Computed values

According to LAK on r²SCAN geometries, a Ga atom (bonded to 4 O; 3.15 Å from the defect) at interstitial H (charge -1; as H on metal; nearest metals Zn at 1.8 Å, In at 2.0 Å, Ga at 2.8 Å, Ga at 3.1 Å and In at 3.2 Å) in amorphous InGaZnO4 (remark: such values missed their lab check; a learned potential made the glass; usually not the lowest form at this charge) has a quadrupole coupling C_Q of ⁷¹Ga of 8.1 MHz.